Calculated properties

barium oxide (BaO) [No. 194], p-type transport; HSE06+SOC; Seebeck coefficient at 300 K and a carrier concentration of 1e+18 cm⁻³: 653 μV/K; Seebeck coefficient at 300 K and a carrier concentration of 1e+19 cm⁻³: 456 μV/K; Seebeck coefficient at 300 K and a carrier concentration of 1e+20 cm⁻³: 264 μV/K; Seebeck coefficient at 300 K and a carrier concentration of 1e+21 cm⁻³: 105 μV/K
SrZnSn [P63/mmc], electrons; HSE06+SOC; Seebeck coefficient at 300 K and a carrier concentration of 1e+18 cm⁻³: -29 μV/K; Seebeck coefficient at 300 K and a carrier concentration of 1e+19 cm⁻³: -32 μV/K; Seebeck coefficient at 300 K and a carrier concentration of 1e+20 cm⁻³: -51 μV/K; Seebeck coefficient at 300 K and a carrier concentration of 1e+21 cm⁻³: -64 μV/K
CaGeF6 [No. 148], p-type transport; HSE06+SOC (remark: The holes are so heavy that they may hop rather than move in bands, which the calculation assumes); Seebeck coefficient at 300 K and a carrier concentration of 1e+18 cm⁻³: 917 μV/K; Seebeck coefficient at 300 K and a carrier concentration of 1e+19 cm⁻³: 719 μV/K; Seebeck coefficient at 300 K and a carrier concentration of 1e+20 cm⁻³: 521 μV/K; Seebeck coefficient at 300 K and a carrier concentration of 1e+21 cm⁻³: 324 μV/K
half-Heusler RhScTe, p-type transport; r²SCAN+SOC (remark: The undoped crystal's own electrons and holes change the coefficient by 10 μV/K or more up to 10¹⁹ per cm³ at 900 K, and the second set's often at heavier doping and lower temperature too. Those values hang on the gap, and on giving electrons and holes the same relaxation time. r2SCAN usually makes a gap too narrow. HSE06 gives these bands a gap of 0.91 eV); Seebeck coefficient at 300 K and a carrier concentration of 1e+18 cm⁻³: 416 μV/K; Seebeck coefficient at 300 K and a carrier concentration of 1e+19 cm⁻³: 227 μV/K; Seebeck coefficient at 300 K and a carrier concentration of 1e+20 cm⁻³: 90 μV/K; Seebeck coefficient at 300 K and a carrier concentration of 1e+21 cm⁻³: 33 μV/K
GaCuTeSe [No. 9], p-type transport; HSE06+SOC; Seebeck coefficient at 300 K and a carrier concentration of 1e+18 cm⁻³: 420 μV/K; Seebeck coefficient at 300 K and a carrier concentration of 1e+19 cm⁻³: 242 μV/K; Seebeck coefficient at 300 K and a carrier concentration of 1e+20 cm⁻³: 110 μV/K; Seebeck coefficient at 300 K and a carrier concentration of 1e+21 cm⁻³: 40 μV/K
Cu2YLiP2 [No. 164], free carriers (electrons); HSE06+SOC; Seebeck coefficient at 300 K and a carrier concentration of 1e+18 cm⁻³: -13 μV/K; Seebeck coefficient at 300 K and a carrier concentration of 1e+19 cm⁻³: -13 μV/K; Seebeck coefficient at 300 K and a carrier concentration of 1e+20 cm⁻³: -15 μV/K; Seebeck coefficient at 300 K and a carrier concentration of 1e+21 cm⁻³: -17 μV/K
KSr4(BO3)3 [Ama2], electrons; r²SCAN+SOC; Seebeck coefficient at 300 K and a carrier concentration of 1e+18 cm⁻³: -407 μV/K; Seebeck coefficient at 300 K and a carrier concentration of 1e+19 cm⁻³: -216 μV/K; Seebeck coefficient at 300 K and a carrier concentration of 1e+20 cm⁻³: -69 μV/K
Ag2SnTe2S [Cmc21], holes; r²SCAN+SOC (remark: The undoped crystal's own electrons and holes change the coefficient by 10 μV/K or more up to 10¹⁹ per cm³ at 300 K, up to 10²⁰ at 600 K and up to 10²⁰ at 900 K, and the second set's often at heavier doping and lower temperature too. Those values, of which some even have their sign reversed, hang on the gap, and on giving electrons and holes the same relaxation time. r2SCAN usually makes a gap too narrow. HSE06 gives these bands a gap of 0.52 eV); Seebeck coefficient at 300 K and a carrier concentration of 1e+18 cm⁻³: 1 μV/K; Seebeck coefficient at 300 K and a carrier concentration of 1e+19 cm⁻³: 373 μV/K; Seebeck coefficient at 300 K and a carrier concentration of 1e+20 cm⁻³: 201 μV/K; Seebeck coefficient at 300 K and a carrier concentration of 1e+21 cm⁻³: 42 μV/K